First-principles data

Crystal; Symmetry; Functional; net spin moment [μB/atom]
PbBaSi2O6; No. 225; hybrid DFT (HSE06); 0.00
TlBiF4; R-3m; DFT (r2SCAN); 0.00